First-principles data

At the GGA-PBEsol level, the Be_Al defect in chalcopyrite copper aluminium ditelluride (1 out of 8) (remark: doubtful) shows a substitution energy E_sub of 0.5 eV.
At the GGA-PBEsol level, the Se_Br defect (site 4 of 5) in Y6NiBr10 (space group No. 2) (1 out of 20) shows a substitution energy E_sub of 1.0 eV.
According to r²SCAN, Bi substituting for Sb in MgPd2Sb (space group Fm-3m) (1 in 8) has a substitution energy E_sub of 0.5 eV.
According to GGA-PBEsol, the Ti_Nb defect in TaNb2Mo3 (space group No. 123) (1 out of 8) has a substitution energy E_sub of 0.1 eV.